Calculated properties

aluminium phosphate (I23, No. 197) | r2SCAN meta-GGA | enthalpy of formation -2.84 eV/atom; vs measured: AlPO4 (phase not stated): formation enthalpy -1733.8 kJ/mol (single crystal, 298 K)
thallium(I) periodate (I4₁/a, No. 88) | r2SCAN meta-GGA | enthalpy of formation -0.36 eV/atom
copper(I) perrhenate (C2/c, No. 15) | r2SCAN meta-GGA | enthalpy of formation -1.41 eV/atom
half-Heusler TiRhSb | r2SCAN meta-GGA | enthalpy of formation -0.94 eV/atom
CaZn₂P₂ (P-3m1, No. 164) | r2SCAN meta-GGA | enthalpy of formation -0.85 eV/atom
OsInGa2 (P-421m) | r2SCAN meta-GGA | enthalpy of formation -0.22 eV/atom
magnesium sulphate (I4₁/amd, No. 141) | r2SCAN meta-GGA | enthalpy of formation -2.05 eV/atom; vs measured: MgSO4 (orthorhombic): formation enthalpy -1284.9 kJ/mol (298 K)
Zn₂Sc₂(CN₂)₅ (P-1, No. 2) | DFT (PBE) | enthalpy of formation -0.38 eV/atom
CeInPaO6 (Cmcm) | r2SCAN+U | enthalpy of formation -3.29 eV/atom
NaAu₃Te₂ (P-3m1, No. 164) | HSE06 hybrid DFT | enthalpy of formation -0.31 eV/atom
K2NiVCl6 (R-3) | r2SCAN+U | enthalpy of formation -1.67 eV/atom
Mg5V4O9 (Immm) | r2SCAN meta-GGA | enthalpy of formation -2.63 eV/atom